## CdGa2HfO6 (P-3m1), (10-10) surface, 8.9 Å film
GGA-PBEsol results
ionization energy: 5.72 eV

## NaHClBr (Cm), (010) surface, t_film = 6.6 Å
HSE results
ionization energy: 7.23 eV

## AgInHfS3 (Cmcm), (110) surface, 7.0 Å film
BLYP results
ionization energy: 4.84 eV

## Na4RbI5 (C2/m), (010) surface, t_film = 4.6 Å
GGA-PBEsol results
ionization energy: 5.64 eV

## NbNa3Se4 (I-43m), (001) surface, t_film = 18.4 Å
AM05 results
ionization energy: 5.60 eV

## Al2Si2O7 (C2/m), (010) surface, t_film = 12.2 Å
LDA results
ionization energy: 7.82 eV

## AlCuSTe (Cc), (010) surface, t_film = 15.9 Å
HSE03 results
ionization energy: 5.76 eV

## RhLaAsF (P4/nmm), (101) surface, t_film = 3.6 Å
GGA-PBEsol results
ionization energy: 3.54 eV

## tysonite-type bismuth fluoride, (0001) surface, t_film = 7.2 Å
PBEsol+D3 results
ionization energy: 8.28 eV

## lithium superoxide (LiO2) (Pbca), (001) surface, t_film = 7.4 Å
GGA-PBEsol results
ionization energy: 4.91 eV

## SrLi2Se2 (P-3m1), (11-20) surface, t_film = 10.7 Å
SG4 results
ionization energy: 4.70 eV

## VMo2Se5Te (Cm), isolated sheet, 1-layer slab
BEEF-vdW results
remark: doubtful
ionization energy: 5.66 eV

## CaLi2I4 (C2/m), (110) surface, t_film = 13.0 Å
GGA-PBEsol results
ionization energy: 6.51 eV

## ytterbium(II) bromide (YbBr2) (Pnnm), (010) surface, t_film = 10.1 Å
HSE results
remark: 4f levels left out
ionization energy: 8.23 eV

## CaKRbH4 (I4mm), (100) surface, t_film = 6.6 Å
r²SCAN results
ionization energy: 4.07 eV

## ZrBaN2 (P4/nmm), (100) surface, t_film = 4.1 Å
HSE12s results
ionization energy: 3.15 eV